Computed values

- vacuum-separated ZrO<sub>2</sub> (001) slab containing 6 cation planes and constructed from the non-centrosymmetric orthorhombic structure (space group Pca2_1), polar axis c, with 1 × (O²⁻ added on the positive face and O²⁻ taken off on the negative face) per 27 Å² cell, faces named by its polarization as cut: LDA on r2SCAN+rVV10 geometries (remark: not checked against measurements; the film left that phase as it relaxed, and what it became depends on the search; rough, as the bare film leaves this phase) energy change from the bare film (per pair of charges put on the faces, negative if favorable) -0.296 eV